Simulation summary

tetragonal (P42/nmc) Hf0.5Zr0.5O2 with Si on 3.12% of the cation sites and uncompensated vacancies on 3.12% of the O sites, stress-free, one quasi-random Zr16Hf15SiO62 cell | DFT-LDA (remark: not checked against measurements) | average high-frequency dielectric constant ε_∞: 5.97
polar orthorhombic (Pca21) Hf0.5Zr0.5O2 with Y on 12.5% of the cation sites and W on 6.25% of the cation sites, stress-free, one quasi-random Hf13Zr13Y4W2O64 cell | r²SCAN (remark: not checked against measurements) | average high-frequency dielectric constant ε_∞: 4.87
polar orthorhombic (Pca21) Hf0.5Zr0.5O2 with Y on 12.5% of the cation sites and Nb on 12.5% of the cation sites, stress-free, one quasi-random Hf12Zr12Y4Nb4O64 cell | r²SCAN (remark: not checked against measurements) | average high-frequency dielectric constant ε_∞: 4.97
ZrO₂ (polar orthorhombic, No. 29) doped with Gd on 6.25% of cation sites and F on 3.12% of anion sites, stress-free, one quasi-random Zr30Gd2O62F2 cell | DFT-LDA (remark: not checked against measurements) | average high-frequency dielectric constant ε_∞: 5.36
monoclinic (P21/c) Hf0.5Zr0.5O2 with Bi on 18.8% of the cation sites and compensating vacancies on 4.69% of the O sites, stress-free, one quasi-random Hf13Zr13Bi6O61 cell | HSE (remark: not checked against measurements) | average high-frequency dielectric constant ε_∞: 4.60
tetragonal (P42/nmc) HfO2 with Al on 12.5% of the cation sites and compensating vacancies on 3.12% of the O sites, with the dopants filling adjacent cation planes in turn, normal to the polar phase's a axis, stress-free, Hf28Al4O62 cell | r²SCAN (remark: not checked against measurements; the tetragonal cell is distorted, and is tetragonal only on average; the cell is held, and may deform if free) | average high-frequency dielectric constant ε_∞: 4.50
(Sc, Mo) co-doped monoclinic ZrO₂ (P21/c) with 6.25% Sc and 3.12% Mo on the cation sites, stress-free, one quasi-random Zr29Sc2MoO64 cell | HSE (remark: not checked against measurements) | average high-frequency dielectric constant ε_∞: 4.57
ZrO₂ (polar orthorhombic, No. 29) doped with Y and W on 12.5% and 6.25% of the cation sites respectively, stress-free, one quasi-random Zr26Y4W2O64 cell | DFT-LDA (remark: not checked against measurements) | average high-frequency dielectric constant ε_∞: 5.51